Computed values

Compound	Space group	Case	Theory	Result
orthorhombic Cd3CoS4 (cadmium cobalt sulfide)	Amm2	-	optB88-vdW	largest atomic spin magnetic moment 2.412 Bohr magnetons
Hf2CoPt3Si4	Cm	-	DFT (PBE)	mean density of states in a window of roughly ±0.4 eV centred on EF 0.517 states/eV per atom
fcc Ir	Fm-3m	neutral Ir_i, calculated in a cell of 27 atoms	DFT (PBEsol)	maximum displacement of a host atom from its unrelaxed position 0.371 Å
tetragonal HfTaC2 (hafnium tantalum carbide)	P4/mmm	-	DFT (PBEsol)	E_form -0.9 eV per atom